DFT results

We ran HSE06 ΔSCF on r2SCAN+rVV10 geometries on a Hf atom (in Cl4Hf; bonded to 4 Cl, and to 2 S of the surface) of reacted HfCl4 (turned into Cl4H2HfS (with H2S from the slab, on S and Zn)) on zb-ZnS(110) with one H2S per outermost Zn, 1/3 dissociated into SH + H (surface coverage 0.82 nm⁻²) (remark: its lab check passed, but had no case like this; the surface is metastable, as it has a lower form; its calibration, in a metal, may not carry over; other products may be lower; less sure, as electrons probably drifted into a level that the hole pulls down; less sure for a transition metal in a compound) and found that its Hf 4f7/2 BE (vs. E_vac of the adsorbate-free surface, one-point calibration to experiment) is 22.16 eV. When a surface Hf atom (bonded to 6 O, and to Cl of the adsorbate; 3.2 Å below the adsorbate-free surface's top heavy atom) beside reacted SiMeCl3 (split into CH3Cl2Si (on O) and Cl (on Hf)) on amorphous HfO2 bearing 6.7 OH groups per square nanometer (surface coverage 0.84 nm⁻²) is calculated with HSE06 ΔSCF on r2SCAN+rVV10 geometries (remark: its lab check passed, but had no case like this; one small patch, and a learned potential made the glass; its calibration, in a metal, may not carry over; other products may be lower; less sure for a transition metal in a compound), the Hf 4f7/2 BE (vs. E_vac of the adsorbate-free surface, one-point calibration to experiment) is 20.80 eV. We ran RPBE ΔSCF on r2SCAN+rVV10 geometries on a Hf atom (bonded to 3 N and 5 C) of intact adsorbed HfCp(NMe2)3 on bare Cu(100) (coverage 0.99 per nm²) (remark: its lab check passed, but had no case like this; its calibration, in a metal, may not carry over; less sure for a transition metal in a compound) and found that its Hf 4f7/2 binding energy (referenced to the Fermi level, calibrated to one measured line) is 16.21 eV.